DFT results

orthorhombic Ta$_3$N in #71 by rev-vdW-DF2 → formation energy per atom -0.7 eV/atom
monoclinic BiBO$_3$ in #9 by r2SCAN → formation energy per atom -2.0 eV/atom
monoclinic V$_2$BrClF$_4$ in #11 by r²SCAN+U+rVV10 → max. atomic moment 1.53 μ_B, μ_0M_s 0.00 T, energy of the lowest non-ferromagnetic order relative to the ferromagnetic state -11 meV per magnetic atom
tetragonal Nb$_2$TaN$_4$ in #139 by PBEsol → total magnetic moment per atom 0.0 Bohr magnetons per atom
cubic Co$_2$BeS$_4$ in #227 by r2SCAN → formation energy per atom -0.7 eV/atom
tetragonal Bi$_2$CdIr$_2$Sr in #115, gap: HSE06, wavelength: 248, period: 100, width: 30, height: 150 by r²SCAN, with independent particles → optical constant n of the film at a wavelength of 248 nm 2.24, thin-film extinction coefficient (k) at λ = 248 nm 1.79
rhombohedral SnCd$_3$Hg$_3$TlSb$_3$Se$_{12}$ (10$\bar{1}$1) surface in #146 by r²SCAN+rVV10 → surface energy per unit area 0.4 J m⁻²
tetragonal LaPb$_4$TlSe$_6$ (1 0 1) surface in #141 by r²SCAN+rVV10 → surface energy per unit area 0.4 J m⁻²
cubic YSr$_3$O$_4$ in #221 by r²SCAN, for the best-conducting or the mean polarisation → ħω at interband Im ε = 1 (best-conducting or mean polarization) 1.32 eV, first plasmon energy E$_p$ (best-conducting or mean polarisation) 2.14 eV
α-B2O3 in P3121 by perturbation theory (r²SCAN) → clamped-ion permittivity ε$_∞$ used for AMSET transport calculations 2.7
cubic PtBiSe (1 0 0) surface in #198 by r²SCAN+rVV10 → electron work function 4.5 eV
tetragonal NiLaGe$_3$ in #107 by phonons alone in r²SCAN, at 300 K → electron mean free path λ at 300 K (r2SCAN) 13.6 nm
rhombohedral Ca3SiO5 in R3m by PBE0 → static ε$_r$ 10
LiCu3HfTiO6 in C2 by r²SCAN+U with the gap of HSE06, with independent particles → thin-film extinction coefficient (k) at λ = 193 nm 1.27, optical constant n of the film at a wavelength of 193 nm 2.05
tetragonal Al$_2$Ga$_3$In in #123 by PBEsol → volume per atom 18 Å³ per atom
Ga6W8Mo3Te5Se6S17 in P3, temperature: 300 by r²SCAN+rVV10 → average lattice thermal conductivity κ$_L$ at 300 K without isotope scattering (Boltzmann transport equation, r2SCAN) 36.96 W/(m K), four-phonon scattering rate of heat-carrying phonons normalized to their total rate at 300 K (Boltzmann equation, r2SCAN functional) 12.0 %, thermal-conductivity-weighted median phonon mean free path at 300 K from r2SCAN BTE calculations 206.7 nm
hexagonal Nb$_3$C$_2$Se in #194 by linear response in r²SCAN → λ$_{ep}$ (r2SCAN) 0.47
Mn4Ni3As4 in P-43m by r2SCAN → bulk elastic modulus 114 GPa
monoclinic NaSbS$_2$ by r²SCAN+rVV10 → heavier-carrier mean m* 0.38 m₀
orthorhombic Ag$_5$Pt$_2$H$_4$ in #65, spin-orbit: if heavy by the Boltzmann equation for a metal (on r²SCAN's electron-phonon coupling, with PBEsol's spin-orbit correction) → phonon-limited electrical resistivity at 300 K (r2SCAN, including any spin-orbit correction) 5.53 uOhm cm, e-ph-limited resistivity at 300 K, minimised over current direction 3.73 uOhm cm, resistivity anisotropy ρ$_{max}$/ρ$_{min}$ 18.18, r2SCAN electron mean free path at 300 K, including any spin-orbit correction 31.1 nm, τ$_{Drude}$ (300 K, r2SCAN, SOC-corrected where applicable) 27.8 fs, electrical resistivity of a square nanowire 8 nm wide at 300 K (r2SCAN, with any SOC correction) 17.1 uOhm cm
rhombohedral YTlTe$_2$ in #166, carriers: electrons by a model fitted to full electron-phonon transport (PBEsol, on bands fitted to HSE06's) → maximum n-type power factor (direction-averaged, from a model fitted to full matrix elements) 23 μW/(cm K²)
α-NF$_3$ in #62 by HSE06 → computed band-gap energy 9.1 eV
monoclinic Nb$_5$C$_4$N in #12 by r²SCAN with the coupling to phonons → γ (r2SCAN) 19.40 mJ/(mol K²)
AlTe in P-3m1, carriers: electrons by full matrix elements in PBEsol, on HSE06's bands → electron mobility μ$_e$ (full matrix elements) 79 cm² V⁻¹ s⁻¹